Computed values

[r2SCAN meta-GGA] silver indium disulfide (#166): polycrystalline shear modulus in the Voigt-Reuss-Hill approximation = 20.21 GPa, Young's modulus (Voigt–Reuss–Hill average) = 55.71 GPa, stiffness matrix element C11 = 129.6 GPa, stiffness matrix element C12 = 56.19 GPa, stiffness matrix element C13 = 53.54 GPa, stiffness matrix element C33 = 105.6 GPa
[EAM (force field)] CoCuPtAl₂ (#25), periodic 1/1 multilayer (remark: doubtful: it relaxed to a cell whose proportions differ from the given one's by over 8%): compression modulus = 118 GPa
[DFT (PBEsol)] MnPtNi₆ (#123), periodic 2/2 multilayer: formation energy per atom = -0.07 eV atom⁻¹
[OFR2] Cr₃Cu (#223) (remark: doubtful: it includes the strain energy of another functional's geometry): formation energy per atom = 0.26 eV atom⁻¹